Simulation summary

(11-20)-oriented AsC2GaTi4 surface (space group P-6m2, hexagonal), d_slab = 4.6 Å | r2SCAN | vacuum work function: 3.92 eV
CoFe6, (11-20)-oriented slab, ≈10-Å-thick layer, film plane {321} in the underlying cubic frame, outermost Fe exchanged for Al | HSE06 | vacuum work function: 4.40 eV
TiRu2Ge, (110) film, about 8 Å thick | MS-PBEl | vacuum work function: 4.24 eV
(110)-oriented BaCaZn surface (space group P4/mmm, tetragonal), d_slab = 10.9 Å | LDA | vacuum work function: 1.51 eV
(110)-oriented AlIrRhZn surface (space group F-43m, cubic), d_slab = 6.3 Å | optB88-vdW | vacuum work function: 5.05 eV
(110)-oriented GaIr2Zn surface (space group P4/mmm, tetragonal), d_slab = 12.7 Å | PBEsol | vacuum work function: 5.19 eV
(110)-oriented AgGaSc2 surface (space group P4/mmm, tetragonal), d_slab = 4.7 Å | HSE06 | vacuum work function: 3.87 eV
(100)-oriented Au8Rh surface (space group I4/mmm, tetragonal), d_slab = 8.6 Å | vdW-DF3-opt1 | vacuum work function: 5.35 eV
(100)-oriented AgMg6Rh surface (space group I4/mmm, tetragonal), d_slab = 4.6 Å | r2SCAN | vacuum work function: 3.62 eV
AlAuNiZr, (10-10)-oriented slab, ~11 Å thick, outermost Au replaced by Pd | OFR2 | vacuum work function: 3.68 eV
(10-10)-oriented Al2PtSr surface (space group R-3m, rhombohedral), d_slab = 9.9 Å | SOGGA | vacuum work function: 3.07 eV
NbW2S5Te (space group Cm), sheet, 1 layer | mBEEF (remark: doubtful) | vacuum work function: 5.52 eV
(110)-oriented MgRhSb surface (space group F-43m, cubic), d_slab = 13.1 Å | HSE06 | vacuum work function: 4.17 eV
CaHf2Ir2 (space group I4/mmm), (100) surface, 8.8 Å film | PBEsol | vacuum work function: 3.55 eV
(10-10)-oriented NiP2W surface (space group P63/mmc, hexagonal), d_slab = 8.6 Å | HSE06 | vacuum work function: 5.09 eV
(110)-oriented Al2TiV surface (space group P4/mmm, tetragonal), d_slab = 9.6 Å | WC | vacuum work function: 4.17 eV